Simulation summary

According to rev-vdW-DF2 on r2SCAN+rVV10 geometries, the reaction Si-O + HCl → Si-Cl + H-O of one molecule with one Si-O bond in amorphous SiO2 (densified) (search over bonds of this kind, lowest result) (remark: barely checked against measurements; the glass is a bond-switching model; probably about 0.2 eV too low, to judge by coupled cluster on molecules; a higher saddle may lie on the way) has a transition state energy ETS (referenced to the free gas and pristine glass) of 0.74 eV.